Computed values

## MgCd2ZnTe4 [C2], I substituting for Te (site 1 of 5), 1 in 16
r²SCAN+SOC results
remark: doubtful: it includes the strain energy of another functional's geometry
substitution energy: 1.28 eV

## Sr$_2$RuCo$_3$Ge$_4$ [No. 21], gold on the cobalt site (site 2 of 3), 1 in 9
PET-OMat-S (machine-learned potential) results
substitution energy: 0.24 eV

## Ca6Mg5Al [C2/m], Sn substituting for Mg (site 1 of 3), 1 in 10
HSE06 hybrid DFT results
remark: doubtful: it includes the strain energy of another functional's geometry
substitution energy: -1.30 eV

## chalcopyrite silver aluminium diselenide, titanium on the aluminum site, 1 in 10
r²SCAN+rVV10 results
substitution energy: 0.07 eV